First-principles data

We ran r2SCAN+rVV10 on an O atom (bonded to N, and to Mo of the surface) of intact adsorbed Co(CO)3(NO) on bare Mo(110) (coverage 0.89 per nm²) and found that its O–N bond length is 1.36 Å, its adsorbate–surface O–Mo bond length is 2.06 Å and its z − z(top heavy atom of the adsorbate-free surface) is 2.1 Å.